DFT results

Fe3 Pt2 [P-3m1, no. 164] | DFT-PBEsol | atomic volume 15 Å³/atom
PtNi [Pmmn], +2% uniaxial strain along [001] | DFT-PBEsol | lattice parameter a 2.667 angstrom | b-axis length 3.636 angstrom | lattice constant c 5.355 angstrom | calculated density 16.23 g/cm^3 | mean nearest-neighbour distance 2.538 angstrom | minimum first-shell coordination distance d_min of Pt 2.538 angstrom